We ran r²SCAN+U+rVV10 on rhombohedral SnV3Cl8 in R-3m and found that its electron effective mass m* is 4.40 m0. We ran DFT (r2SCAN) on orthorhombic Ca3AgO4 in Cmmm and found that its electron effective mass m* is 3.40 m0.